DFT (PBEsol) gives a (301) slab of Ta13Nb2 (space group P42/mnm, no. 136) a work function φ of 3.97 eV.